DFT results

reactant complex of the gas-phase insertion Pt(CH3)2(cod) + SiF2 → Pt(SiF2CH3)(CH3)(cod), singlet; cod: 1,5-cyclooctadiene / r2SCAN-D4//ωB97X-D3(BJ) (remark: not checked against measurements) / relative enthalpy ΔH at 298 K (isolated reactants taken as zero) -66.4 kJ mol⁻¹